When orthorhombic LaMnSi2 [Cmcm, orthorhombic] ((100) in-plane biaxial strain of +1.2%) is calculated with LAK, the density of states within about 0.2 eV of the Fermi level is 0.454 states/eV per atom, the spin polarisation near the Fermi level is -16.51 % and the largest spin moment on one atom is 3.445 μB. In the lab, unstrained LaMnSi2 (TbFeSi2 type, Cmcm) shows an ordered moment of 2.07 μB (for Mn, neutron diffraction).
We ran revPBE on orthorhombic Co2Fe3Ni [Cmmm, orthorhombic] and found that its density of states within about 0.2 eV of the Fermi level is 0.876 states/eV per atom, its spin polarisation near the Fermi level is -70.05 % and its largest spin moment on one atom is 2.698 μB.
When a free-standing 2D crystal of Cl6IrRu (uniaxially strained by +1% along a shortest lattice vector) is calculated with DFT (PBE), the density of states within about 0.2 eV of the Fermi level is 0.900 states/eV per atom, the spin polarisation near the Fermi level is -95.71 %, the largest spin moment on one atom is 0.693 μB, the energy relative to the unstrained cell is 0.181 meV/atom and the uniaxial stress, positive in tension is 0.277 N/m.
When tetragonal AuFe6Pt [P4/mmm, tetragonal] is calculated with optB88-vdW, the density of states within about 0.2 eV of the Fermi level is 1.046 states/eV per atom, the spin polarisation near the Fermi level is -52.29 % and the largest spin moment on one atom is 2.580 μB.
We ran DFT-LDA on monoclinic Fe7Ni [C2/m, monoclinic] ((001) in-plane biaxial strain of +2%) and found that its density of states within about 0.2 eV of the Fermi level is 1.177 states/eV per atom, its spin polarisation near the Fermi level is 9.09 %, its largest spin moment on one atom is 2.058 μB, its energy relative to the unstrained cell is 11.33 meV/atom and its mean in-plane stress, positive in tension is 8.593 GPa.
We ran DFT (PBEsol) on MoW3 [Fm-3m] (-2% biaxial strain in the (001) plane) (remark: doubtful: the k-mesh, or the interpolation on it, may be too coarse) and found that its density of states within about 0.2 eV of the Fermi level is 0.512 states/eV per atom and its mean Fermi velocity is 5.579 10⁵ m/s.
We ran DFT-LDA on trigonal S2Ti [P-3m1, trigonal] and found that its density of states within about 0.2 eV of the Fermi level is 0.211 states/eV per atom and its mean Fermi velocity is 3.772 10⁵ m/s.
We ran PBE+D3(BJ) on trigonal S2Se2SnV [P3m1, trigonal] (under uniaxial strain of -1.5% in the [1-100] direction) and found that its density of states within about 0.2 eV of the Fermi level is 0.360 states/eV per atom, its spin polarisation near the Fermi level is 74.50 %, its largest spin moment on one atom is 1.160 μB, its energy relative to the unstrained cell is 1.388 meV/atom and its uniaxial stress, positive in tension is -1.391 GPa.
We ran revPBE on orthorhombic N2NbTa [Pmm2, orthorhombic] and found that its density of states within about 0.2 eV of the Fermi level is 0.056 states/eV per atom.
When tetragonal Ni5Pd2Pt [P4/mmm, tetragonal] is calculated with LAK, the density of states within about 0.2 eV of the Fermi level is 1.037 states/eV per atom, the spin polarisation near the Fermi level is -75.88 % and the largest spin moment on one atom is 0.968 μB.
When tetragonal AsHSr2 [P4/mmm, tetragonal] ((001) in-plane biaxial strain of -3%) is calculated with DFT-LDA (remark: doubtful), the density of states within about 0.2 eV of the Fermi level is 0.024 states/eV per atom.
We ran SCAN on rhombohedral C2LiO6V [R32, rhombohedral] and found that its density of states within about 0.2 eV of the Fermi level is 0.337 states/eV per atom, its spin polarisation near the Fermi level is 100 % and its largest spin moment on one atom is 1.863 μB.
We ran r2SCAN meta-GGA on tetragonal Sb2Th [P4/nmm, tetragonal] ((110) in-plane biaxial strain of +0.75%) and found that its density of states within about 0.2 eV of the Fermi level is 0.368 states/eV per atom, its energy relative to the unstrained cell is 1.813 meV/atom and its mean in-plane stress, positive in tension is 1.240 GPa.
We ran DFT (PBEsol) on cubic LiLu2Pt [Fm-3m, cubic] and found that its density of states within about 0.2 eV of the Fermi level is 0.705 states/eV per atom and its mean Fermi velocity is 3.170 10⁵ m/s.
We ran WC on hexagonal PTa [P-6m2, hexagonal] and found that its density of states within about 0.2 eV of the Fermi level is 0.147 states/eV per atom.
When L12 FePd3 is calculated with SCAN, the density of states within about 0.2 eV of the Fermi level is 0.610 states/eV per atom, the mean Fermi velocity is 3.951 10⁵ m/s, the spin polarisation near the Fermi level is -50.94 % and the largest spin moment on one atom is 3.525 μB. Experimentally, it has an ordered moment of 2.86 μB (Cu3Au type, for Fe).
We ran r2SCAN meta-GGA on hexagonal HfMoN2 [P-6m2, hexagonal] (under uniaxial strain of -1.6% in the [1-100] direction) and found that its density of states within about 0.2 eV of the Fermi level is 0.394 states/eV per atom.
When cubic AgTi3 [Pm-3n, cubic] is calculated with LAK (remark: doubtful: the average over energy may be far from the value at the Fermi level itself, and can even change the other way), the density of states within about 0.2 eV of the Fermi level is 1.176 states/eV per atom.
When A15 Nb3Pb [Pm-3n] is calculated with r2SCAN meta-GGA (remark: doubtful: the average over energy may be far from the value at the Fermi level itself, and can even change the other way), the density of states within about 0.2 eV of the Fermi level is 1.288 states/eV per atom.
When trigonal AlAsBiP [P3m1, trigonal] (in the InAlPAs lattice) is calculated with PBE+D3(BJ), the density of states within about 0.2 eV of the Fermi level is 0.284 states/eV per atom and the mean Fermi velocity is 5.603 10⁵ m/s.
We ran WC on dhcp Pd and found that its density of states within about 0.2 eV of the Fermi level is 2.193 states/eV per atom, its mean Fermi velocity is 2.314 10⁵ m/s, its shear modulus (Hill average) is 43.92 GPa, its Young's modulus (Hill average) is 123.2 GPa, its elastic constant C11 is 274.6 GPa and its elastic constant C12 is 204.3 GPa. In experiments on Pd (fcc, Fm-3m), the shear modulus is 48 GPa (293 K) and the Young's modulus is 117 GPa.
When orthorhombic IrNiSi2 [Pmm2, orthorhombic] ((001) in-plane biaxial strain of +2%) is calculated with DFT (PBE), the density of states within about 0.2 eV of the Fermi level is 0.300 states/eV per atom and the mean Fermi velocity is 5.263 10⁵ m/s.
When rhombohedral CuNi [R-3m, rhombohedral] (in the PdNi lattice) is calculated with revTPSS (remark: doubtful), the density of states within about 0.2 eV of the Fermi level is 0.987 states/eV per atom and the spin polarisation near the Fermi level is -39.38 %.
We ran MS2 on hexagonal HfSe2SnTe2 [P-6m2, hexagonal] (external pressure of 3 GPa) and found that its density of states within about 0.2 eV of the Fermi level is 0.362 states/eV per atom.
We ran DFT (PBEsol) on cubic CCr4N3 [Pm-3m, cubic] (remark: not the ground state) and found that its density of states within about 0.2 eV of the Fermi level is 0.820 states/eV per atom, its shear modulus (Hill average) is 133.9 GPa, its Young's modulus (Hill average) is 348.8 GPa, its elastic constant C44 is 98.22 GPa, its largest spin moment on one atom is 1.904 μB and its transverse speed of sound in a polycrystal is 4.508 km/s.
When orthorhombic NbSi2V [Pmmm, orthorhombic] (in the ZrNbSi2 lattice) is calculated with DFT (PBE), the density of states within about 0.2 eV of the Fermi level is 0.762 states/eV per atom and the mean Fermi velocity is 4.661 10⁵ m/s.
When rhombohedral PtTe [R-3m, rhombohedral] ((0001) in-plane biaxial strain of +1.5%) is calculated with rev-vdW-DF2, the density of states within about 0.2 eV of the Fermi level is 0.497 states/eV per atom, the mean Fermi velocity is 7.622 10⁵ m/s, the energy relative to the unstrained cell is 4.811 meV/atom and the mean in-plane stress, positive in tension is 2.208 GPa.
When tetragonal Co3Fe2Ni3 [P-4m2, tetragonal] (-2.4% biaxial (001) strain at constant perpendicular cell length) is calculated with DFT (PBE), the density of states within about 0.2 eV of the Fermi level is 0.751 states/eV per atom, the spin polarisation near the Fermi level is -56.25 %, the largest spin moment on one atom is 2.682 μB, the energy relative to the unstrained cell is 18.45 meV/atom and the mean in-plane stress, positive in tension is -11.75 GPa.
When PtNi3GeSi3 [Pm] (+1.5% uniaxial strain along [100]) is calculated with DFT-LDA, the density of states within about 0.2 eV of the Fermi level is 0.285 states/eV per atom and the uniaxial stress, positive in tension is 3.100 GPa.
We ran rev-vdW-DF2 on In4C2Ge [R3m] (remark: doubtful: the k-mesh, or the interpolation on it, may be too coarse) and found that its density of states within about 0.2 eV of the Fermi level is 0.307 states/eV per atom.
We ran DFT (PBEsol) on Mn2Sb [P4/nmm] (+2.25% shear strain between [001] and [110]) (remark: not the ground state) and found that its density of states within about 0.2 eV of the Fermi level is 0.903 states/eV per atom, its largest spin moment on one atom is 2.913 μB, its energy relative to the unstrained cell is 0.441 meV/atom and its shear stress is 0.429 GPa. In the lab, unstrained Mn2Sb (P4/nmm) shows an ordered moment of 2.1 μB (for Mn, site I, neutron diffraction).
When tetragonal WSi2 [I4/mmm] (+2.4% uniaxial strain along [110]) is calculated with revPBE, the density of states within about 0.2 eV of the Fermi level is 0.091 states/eV per atom, the energy relative to the unstrained cell is 10.55 meV/atom and the uniaxial stress, positive in tension is 9.737 GPa.